DFT results

compound  space group  case  method  remark  result
orthorhombic Ba6Pd intermetallic  Pnma  (011) surface  r2SCAN meta-GGA  -  work function φ 2.29 eV
tetragonal Rb2SiTe5  I4/mcm  -  the study of doping limits (r2SCAN, against HSE06's band edges)  -  CBM energy minus n-type Fermi-level pinning energy 0.756 eV
monoclinic Ag2In2Se3S  C2  Sb_Se center  the study of a defect (r2SCAN+rVV10, against HSE06's band edges)  -  defect formation energy at mid-gap under the most favorable growth conditions 1.55 eV
orthorhombic Zr3AsO(130) surface  Cmcm  -  r2SCAN meta-GGA  -  work function φ 3.45 eV
orthorhombic manganese scandium oxide Mn2ScO5  Cmcm  -  r2SCAN meta-GGA  -  net magnetization 0.00 μB per atom
trigonal Ni3Cu2Al intermetallic  P-3m1  -  r2SCAN meta-GGA  the magnetic order is undecided  max. atomic moment 0.22 μ_B; magnetisation μ0M 0.10 T; absolute spin polarisation at the Fermi level 52 %; energy change from FM to the most stable non-FM ordering 2 meV per magnetic atom
cubic TaAl7 intermetallic  Fm-3m  -  r2SCAN meta-GGA  -  volume 16.0 Å3/atom
Ca2AlO3Cl  P4/nmm  -  HSE06 hybrid DFT  -  net magnetization 0.00 μB per atom